DFT results

| formula | symmetry | case | theory | remark | result |
|---|---|---|---|---|---|
| (101) face of alpha-cristobalite SiO₂ carrying 4.9 hydroxyls per square nanometre as single silanols | - | C atom (in C2H7NOSb; bonded to 3 H and N; C-N 1.47 Å) of the adsorbed product of the step O-Sb(NMe2)2* + H2O → O-Sb(NMe2)(OH)* + HNMe2 (earlier: Sb(NMe2)3 binds at O-H and loses NMe2 as HNMe2), surface concentration Γ = 0.61 nm⁻² | r²SCAN ΔSCF on r²SCAN+rVV10 geometries | its lab check passed, but had no case like this; the product may have lower forms; less sure, as electrons probably drifted into a level that the hole pulls down | C 1s binding energy (referenced to the vacuum level of the adsorbate-free surface, calibrated to one measured line) 291.87 eV |
| gas-phase ligand exchange SiH(CH3)3 + Si(CH3)3(N(CH3)2) → SiH(CH3)2(N(CH3)2) + Si(CH3)4 | - | - | ωB97M-V//ωB97X-D3(BJ) | not checked against measurements | enthalpy of activation at 298 K (singlet pathway, from separated reactants) 221.1 kJ/mol |
| amorphous indium gallium zinc oxide with an atomic ratio of In:Ga:Zn = 1:4:1 | - | O atom (bonded to 1 In, 1 Ga and 1 Zn; 2.42 Å from the defect) at interstitial H (charge +1; as a hydroxyl; nearest metals Ga at 2.3 Å, In at 2.8 Å, Ga at 3.0 Å, Zn at 3.1 Å and Ga at 3.2 Å) | HSE06 on r²SCAN geometries | such values missed their lab check; a learned potential made the glass; includes a lasting rearrangement of the glass | ¹⁷O QCC (C_Q) 3.59 MHz |
| TiN(100) slab, bare before N was replaced by 2 O at 5.6 per nm² | - | recoil ejection of TiO from the surface, TiO (bridging ligands included) given a 13.95 eV kick normal to and out of the surface, 3 Ti-N, 2 Ti-O and 1 O-Ti bonds to the surface, Ti lying 1.77 Å below the top atom, 0.71 nm² lateral cell, 0 K, one MD run | r²SCAN molecular dynamics | - | force on the TiO group directed back towards the surface at 8.33 fs 4.35 eV/Å; force on the TiO group directed back towards the surface at 17.35 fs 4.96 eV/Å; force on the TiO group directed back towards the surface at 27.28 fs 4.06 eV/Å; force on the TiO group directed back towards the surface at 38.16 fs 2.63 eV/Å; force on the TiO group directed back towards the surface at 49.65 fs 1.50 eV/Å; force on the TiO group directed back towards the surface at 62.89 fs 1.05 eV/Å |
| h-boron nitride | - | Al_{B}, at the measured lattice, charge -1, spin 1/2, about Cs symmetry, nucleus: B with 3 N at 1.49 to 1.50 Å, with the most spin | r²SCAN on HSE06 geometries | this charge is never the stable one; in a test radical the isotropic part was over 25% off the all-electron value | ¹¹B Fermi contact term A_iso 67.0 MHz; b(¹¹B) (A∥ = a + 2b) 21.3 MHz |
| Ti diffusion along the Σ13 (31-40)[0001] symmetric tilt grain boundary in hcp Ru | - | - | RPBE | the same calculation in r2SCAN missed its lab check; may depend on the cell's width | minimum activation energy over directions, referenced to bulk diffusion -1.74 eV; Qgb,min − Q_bulk + E_seg -2.53 eV |
| trigonal Al3 Pd2 | P3̄m1 | free-standing 3 nm thick (10-10) film, 25 atomic layers thick, Al-terminated top and bottom, current in the [12̄10] direction at 300 K | PBEsol + non-self-consistent spin-orbit coupling on rescaled r²SCAN geometries | not checked against measurements | ballistic-limit G/W (chemical potential shift Δμ = -0.2 eV) 19.7 G₀/nm; ballistic-limit G/W (chemical potential shift Δμ = -0.1 eV) 19.2 G₀/nm; ballistic-limit G/W (chemical potential shift Δμ = +0.1 eV) 18.7 G₀/nm; ballistic-limit G/W (chemical potential shift Δμ = +0.2 eV) 19.9 G₀/nm |
| interstitial H at the metastable form of the coincidence interface of Si-terminated NiSi2(111) with N-terminated TiN(111) | - | one solute atom per 0.88 nm², matched at 7:12 surface cells, rotated by 10.9°, TiN strained by -2.8% and -2.8% | RPBE | the same calculation in r2SCAN missed its lab check; an idealized interface, with no sites tried inside the TiN; the clean interface may be only metastable; the fracture surfaces are metastable; the conductor would break within itself first | Rice-Wang strengthening energy per solute atom (positive = strengthening, negative = embrittling), solute remaining on the NiSi₂ surface -0.58 eV |